We ran PET-OMAD-S (machine-learned potential) on ordered Ga$_{0.5}$Al$_{0.5}$As$_{0.75}$Sb$_{0.25}$ in C2 and found that its lowest optical phonon frequency at Γ (imaginary shown as negative) is 73.85 1/cm.
We ran DFT-HSE06 on AgCa$_2$Ba in P4/mmm and found that its Debye temperature from elastic constants is 156.6 K.
We ran HSEsol on NbZrBa$_2$O$_6$ in Fm$\bar{3}$m (external pressure of 4 GPa) and found that its N(E) within ~0.2 eV of E$_F$ is 0.185 states/eV per atom.
We ran r²SCAN+D3(BJ) on ScLi$_2$CsBr$_6$ in R$\bar{3}$ and found that its lowest optical phonon frequency at Γ (imaginary shown as negative) is 34.41 1/cm, its mean electronic dielectric constant ε$_∞$ is 2.849, its mean long-wavelength refractive index is 1.688 and its birefringence (n$_e$ − n$_o$) is -0.118.
We ran PET-MAD-S 1.6 (machine-learned potential) on Zn$_2$K$_3$F$_7$ in I4/mmm and found that its ΔH$_f$ is -2.89 eV/atom.
When Mo5Ge2Si3 in P4/mmm is calculated with rev-vdW-DF2, the atomic volume is 14.5 Å³ per atom.
When MgHgTe2 in P3m1 is calculated with DFT-r2SCAN, the lowest optical phonon frequency at Γ (imaginary shown as negative) is 27.59 1/cm, the κ$_l$,avg (300 K) is 2.063 W m⁻¹ K⁻¹, the phonon thermal conductivity perpendicular to the c-axis at 300 K is 2.293 W m⁻¹ K⁻¹, the lattice contribution to the c-axis thermal conductivity at 300 K is 1.601 W m⁻¹ K⁻¹ and the direction-averaged lattice contribution to the thermal conductivity at 300 K with every element isotopically pure is 2.081 W m⁻¹ K⁻¹.
We ran PET-OMAD-S (machine-learned potential) on Pt in P63/mmc (remark: without LO-TO splitting) and found that its ω$_{max}$(Γ) is 187 1/cm.